hexacoordinate site on the (100) face of ScF3, reaction Sc(Me2amd)2* + F* + H(Me2amd)(g) → Sc(Me2amd)3* + HF(g) (Me2amd = N,N'-dimethylacetamidinate) at a top Sc atom (originally bonded to 6 F), lateral cell area of 1.62 nm² by RPBE//r²SCAN+rVV10 (remark: not checked against measurements; a state may be metastable) => reaction energy of the ligand's uptake 2.19 eV